Computed values

[rev-vdW-DF2] an adlayer of atomic Al on Rh(111), 1.01 nm² cell: work function (11.9 per nm²) = 4.60 eV, mean Bader charge per adsorbate (11.9 per nm²) = 0.98 e, work function (13.9 per nm²) = 4.54 eV, mean Bader charge per adsorbate (13.9 per nm²) = 0.91 e, work function (15.9 per nm²) = 4.51 eV, mean Bader charge per adsorbate (15.9 per nm²) = 0.83 e
[rev-vdW-DF2] an adlayer of Al(CH3) on Al-terminated θ-CuAl2(001), 1.46 nm² cell: work function (0.7 per nm²) = 4.12 eV, mean Bader charge per adsorbate (0.7 per nm²) = 0.37 e, work function (9.6 per nm²) = 4.29 eV
[rev-vdW-DF2] C/Mo3Si(110) adlayer system with atomic C on the Si termination, surface cell area 1.35 nm² (remark: lies above a mixture of thinner and denser layers in rev-vdW-DF2): work function (3.0 per nm²) = 5.18 eV, mean Bader charge per adsorbate (3.0 per nm²) = -1.44 e
[DFT-r2SCAN] Ir (space group Fm-3m), freestanding (110) thin film (t = 0.68 nm), 5 atomic planes, ordered array of 9.5 H adatoms per nm² on the upper surface (remark: this method missed its lab check on elements' work functions; magnetic here, unlike the bulk, perhaps spuriously): work function (mean of the top and bottom faces) = 5.23 eV
[RPBE on rescaled r2SCAN geometries] CoSi2 (space group Fm-3m), freestanding (110) thin film (t = 0.75 nm), 4 atomic planes, ordered array of 5 F adatoms per nm² on the upper surface (remark: this method missed its lab check on elements' work functions): work function (mean of the top and bottom faces) = 5.15 eV
[RPBE on rescaled r2SCAN geometries] NbP (space group I4_1md), suspended 0.49 nm diameter [100]-oriented nanowire, Nb2P2 per period, 4 atoms in total (remark: this method missed its lab check on elements' work functions; counted from a Fermi level inside its gap): work function = 3.99 eV
[r2SCAN+rVV10] single Fe atom on unsupported graphene with a six-carbon hole (one ring) functionalized with F, one per rim atom on all 6 rim atoms, adsorbed state, 72-atom supercell of the sheet: work function (on the atom's side) = 4.11 eV
[rev-vdW-DF2] adsorbed layer of N(CH3)3 on Al-terminated Al3Ti(110), surface cell area 1.4 nm² (remark: at best metastable in rev-vdW-DF2): work function (2.9 per nm²) = 2.24 eV
[rev-vdW-DF2] C adatom layer on NiAl(110) terminated by both Al and Ni atoms, surface cell area 0.94 nm²: work function (1.1 per nm²) = 4.87 eV, mean Bader charge per adsorbate (1.1 per nm²) = -1.85 e, work function (4.3 per nm²) = 4.91 eV, mean Bader charge per adsorbate (4.3 per nm²) = -1.74 e
[r2SCAN+rVV10] coherent epitaxial Ir film on Re(0001), θ = 1 ML: work function = 4.96 eV, shortest distance from the first layer to substrate Re = 2.63 Å, Bader charge per atom of the first layer = -0.32 e, magnitude of the top layer's Hirshfeld spin moment per atom = 0.00 μB, top layer's d-band centre relative to the Fermi level = -2.44 eV
[RPBE//r2SCAN+rVV10] initially clean Ru(10-10) after adsorption of 26.2 O atoms per nm², 0.92 nm² surface cell (remark: a rebuilt layer, which a real surface needn't reach; r2SCAN+rVV10 missed its lab check on level shifts; r2SCAN+rVV10's magnetism here may be an artefact): work function = 5.38 eV, change in work function from the unmodified surface = 0.81 eV
[rev-vdW-DF2] an adlayer of Me-amd on Co(0001), 0.85 nm² cell, Me-amd: N,N'-dimethylacetamidinate: work function (1.2 per nm²) = 3.61 eV, mean Bader charge per adsorbate (1.2 per nm²) = -0.47 e, work function (2.4 per nm²) = 2.87 eV, mean Bader charge per adsorbate (2.4 per nm²) = -0.55 e, work function (3.5 per nm²) = 2.63 eV, mean Bader charge per adsorbate (3.5 per nm²) = -0.55 e